Computed values

formula  system  functional  remark  a_iso(¹¹B) [MHz]  dipolar hyperfine coupling T of ¹¹B (A∥ = a_iso + 2T) [MHz]
h-boron nitride  pair made of Al incorporated on the B sublattice and Be incorporated on the B sublattice (Al_B–Be_B), at the measured lattice, charge 0, spin 1/2, about C1 symmetry, nucleus: B with 3 N at 1.41 to 1.44 Å, 1.41 Å from the atom with the most spin  HSE06  in a test radical the isotropic part was over 25% off the all-electron value  -24.1  3.53